At the r²SCAN level, ZnBe$_{2}$Te$_{3}$ (010) [Cc] (thickness t = 6.1 Å) shows a specific surface energy of 0.41 J/m^2.